Simulation summary

Crystal & Symmetry & Case & Method & Remark & ΔE_f [eV] \\
\hline
Si & P-1 & Va_Si[0] (site 4 of 4), 32-atom cell, from the pure elements & GFN1-xTB (tight binding) & - & 1.95 \\
SnGe5Si2 & R3m & neutral Si-on-Ge antisite (site 4 of 5), 32-atom cell, from the pure elements & DFT-LDA & doubtful: it includes the strain energy of another functional's geometry & 0.14 \\
YCu3Te3 & R-3 & Va_Cu[0], 28-atom cell, from the pure elements & DFT (PBEsol) & - & -0.16 \\
Rb & P1 & Va_Rb[0] (site 1 of 8), 24-atom cell, from the pure elements & DFT (PBE) & - & 0.22 \\
ordered NbS1.5Se0.5 & P3m1 & Va_S[0] (site 3 of 3), 24-atom cell, from the pure elements & PET-OMat-S (machine-learned potential) & doubtful: it includes the strain energy of another functional's geometry & 2.50 \\
ordered AlP0.5As0.5 & Pm & Va_Al[0] (site 2 of 6), 24-atom cell, from the pure elements & DFT (PBE) & doubtful: the cell, or its vacuum, may be too small for this result & 3.35 \\
rutile TiO2 & P42/mnm & Va_O[0], 24-atom cell, O-rich & BLYP & doubtful: it includes the strain energy of another functional's geometry & 5.13 \\
ordered Mg0.5Cd0.25Zn0.25Te & Cm & Va_Te[0] (next to 3 Mg and 1 Zn), 32-atom cell, from the pure elements & DFT (r2SCAN) & - & 3.85 \\
orthorhombic MgGeN2 & Pna21 & neutral Mg vacancy, 32-atom cell, from the pure elements & DFT-LDA & - & 7.11 \\
ordered Hf0.5Zr0.5O2 & Cmmm & Va_Zr[0], 24-atom cell, from the pure elements & DFT (PBE) & - & 16.56 \\
alpha-Si3N4 & P31c & neutral N vacancy (site 4 of 4), 28-atom cell, N-rich & DFT (PBE) & doubtful: it includes the strain energy of another functional's geometry & 5.71 \\
ordered SrHf0.5Zr0.5O3 & P4/mbm & Zr_Hf[0], 40-atom cell, from the pure elements & LAK & doubtful: it includes the strain energy of another functional's geometry & 0.57 \\
HfNbCN & P3m1 & Va_N[0], 36-atom cell, from the pure elements & SevenNet-0 (machine-learned potential) & - & 2.14 \\
AlCu & R-3m & Va_Cu[0], 32-atom cell, Al-rich & DFT (PBEsol) & - & 0.79 \\
B2AlAsSb2 & P3m1 & neutral As interstitial, 24-atom cell, from the pure elements & DFT (r2SCAN) & doubtful: it includes the strain energy of another functional's geometry & 3.85 \\
PbBi2ZrO6 & R3 & Va_Bi[0] (site 1 of 2), 30-atom cell, from the pure elements & WC & doubtful: it includes the strain energy of another functional's geometry & 3.66 \\
Fe4O3F5 & Amm2 & Va_O[0] (site 2 of 3), 24-atom cell, from the pure elements & DFT-LDA & doubtful: it includes the strain energy of another functional's geometry & 4.34 \\
K2Sb2HfS6 & P-3 & Sb_i[0], 33-atom cell, from the pure elements & r²SCAN+SOC & doubtful: it includes the strain energy of another functional's geometry & 2.77 \\
LiRuIn2 & Fm-3m & neutral Ru vacancy, 32-atom cell, from the pure elements & PET-OMat-S (machine-learned potential) & - & -0.31 \\
Ir2Pb2O7 pyrochlore & - & Ir_i[0], 44-atom cell, from the pure elements & DFT (r2SCAN) & doubtful: it includes the strain energy of another functional's geometry & 5.84 \\
ordered In0.375Al0.625Sb & Pm & Al_Sb[0] (site 8 of 8), 32-atom cell, from the pure elements & PET-OMat-S (machine-learned potential) & - & 1.52 \\
InGa5As6 & P1 & Va_As[0] (site 4 of 6), 24-atom cell, from the pure elements & DFT (PBE) & doubtful: it includes the strain energy of another functional's geometry & 2.70 \\
ordered Sn0.5Ge0.5S0.5Se0.5 & R3m & Se_S[0], 28-atom cell, from the pure elements & PET-MAD-S 1.6 (machine-learned potential) & - & 0.09 \\
GaAl5N6 & Cm & neutral Al interstitial, 24-atom cell, from the pure elements & PBE+D3(BJ) & doubtful: it includes the strain energy of another functional's geometry & 6.80 \\
double perovskite Sr2AlTaO6 & Fm-3m & Li_i[0], 40-atom cell, from the pure elements & DFT (PBE) & doubtful: it includes the strain energy of another functional's geometry & 2.94 \\
Sc2BC2 & I4/mmm & B_C[0], under -0.75% of biaxial strain in the (001) plane, 25-atom cell, from the pure elements & PET-OMat-S (machine-learned potential) & - & 1.17 \\
HfTaSe3Te & Pm & Te_Se[0] (site 4 of 6), 24-atom cell, from the pure elements & DFT (PBE) & doubtful: it includes the strain energy of another functional's geometry & 0.93 \\
W3S5Se & - & Va_S[0] (site 5 of 5) in a sheet, 27-atom cell, from the pure elements & PET-OMat-S+D3(BJ) (machine-learned potential) & - & 3.46 \\
TiTaC2 & R-3m & N_i[0], 28-atom cell, from the pure elements & DFT (PBE) & doubtful: it includes the strain energy of another functional's geometry & 4.33 \\
Mg2Sn3O8 & P63mc & neutral O vacancy (next to 3 Sn), 26-atom cell, from the pure elements & DFT (PBE) & - & 3.77 \\
PtCuAl4 & I422 & Al_Cu[0], 24-atom cell, from the pure elements & DFT (r2SCAN) & - & 0.43 \\
Ga2AlPAs2 & P3m1 & Ga_As[0] (next to 3 Al and 1 Ga), 24-atom cell, from the pure elements & PET-MAD-S 1.6+D3(BJ) (machine-learned potential) & - & 3.01 \\